DFT results

We ran PBEsol on BaSrIn [#216] (remark: without LO-TO splitting) and found that its highest zone-center phonon is 94 cm-1.

When Cu<sub>2</sub>Al<sub>2</sub>SeS<sub>3</sub> [#6] is calculated with optPBE-vdW, the formation energy is -0.78 eV/atom.

When MgCd<sub>3</sub>F<sub>8</sub> [#71] is calculated with HSE06, the computed smallest direct gap is 5.758 eV.

When WTi<sub>2</sub>C<sub>3</sub> [#38] is calculated with HSE12s, the density of states within about 0.2 eV of the Fermi level is 0.399 states/eV per atom.